* a single Co adatom at a B step (with a triangular microfacet) of Zr(0001): GGA-PBEsol (remark: the same calculation in r2SCAN+rVV10 missed its lab check on barriers; relaxed in another spin state, of nearly the same energy; functionals disagree on its spin) Ehrlich-Schwoebel (ES) barrier, exchange mechanism, as descent saddle minus terrace saddle -0.118 eV